Q: What does HSE06 give for holes in TmVO4 (I41/amd)?
A: The S at carrier concentration 1e+18 cm⁻³ and T = 600 K is 808 μV/K, the S at carrier concentration 1e+19 cm⁻³ and T = 600 K is 610 μV/K, the S at carrier concentration 1e+20 cm⁻³ and T = 600 K is 412 μV/K and the S at carrier concentration 1e+21 cm⁻³ and T = 600 K is 225 μV/K.

Q: What does r2SCAN + SOC give for holes in cubic NdAlO3?
A: The S at carrier concentration 1e+18 cm⁻³ and T = 600 K is 741 μV/K, the S at carrier concentration 1e+19 cm⁻³ and T = 600 K is 543 μV/K, the S at carrier concentration 1e+20 cm⁻³ and T = 600 K is 347 μV/K and the S at carrier concentration 1e+21 cm⁻³ and T = 600 K is 169 μV/K.

Task: estimate the r2SCAN + SOC result for electrons in tetragonal Ti3Pd4Sb4 (I-42m) (remark: The undoped crystal's own electrons and holes change the coefficient by 10 μV/K or more up to 10¹⁸ per cm³ at 600 K and up to 10²⁰ at 900 K, and the second set's often at heavier doping and lower temperature too. Those values, of which some even have their sign reversed, hang on the gap, and on giving electrons and holes the same relaxation time).
Answer: S at carrier concentration 1e+18 cm⁻³ and T = 600 K -519 μV/K, S at carrier concentration 1e+19 cm⁻³ and T = 600 K -534 μV/K, S at carrier concentration 1e+20 cm⁻³ and T = 600 K -342 μV/K and S at carrier concentration 1e+21 cm⁻³ and T = 600 K -164 μV/K

Task: estimate the r2SCAN + SOC result for holes in Bi2GeS4 (R-3m) (remark: The undoped crystal's own electrons and holes change the coefficient by 10 μV/K or more up to 10¹⁸ per cm³ at 600 K and up to 10¹⁹ at 900 K, and the second set's often at heavier doping and lower temperature too. Those values hang on the gap, and on giving electrons and holes the same relaxation time. r2SCAN usually makes a gap too narrow. HSE06 gives these bands a gap of 0.73 eV).
Answer: S at carrier concentration 1e+18 cm⁻³ and T = 600 K 381 μV/K, S at carrier concentration 1e+19 cm⁻³ and T = 600 K 498 μV/K, S at carrier concentration 1e+20 cm⁻³ and T = 600 K 312 μV/K and S at carrier concentration 1e+21 cm⁻³ and T = 600 K 145 μV/K